compound	case	functional	remark	harmonic O-H stretching frequency [cm-1]	O-H bond length [Å]	QTAIM charge of H [e]
amorphous InGaZnO₄ containing an H_i defect	charge +1, as a hydroxyl whose O is bonded to In at 2.14 Å, Zn at 2.21 Å, with the next O 1.9 Å from H	r²SCAN	a learned potential made the glass; this method's wavenumbers just missed their lab check	3408	0.981	0.58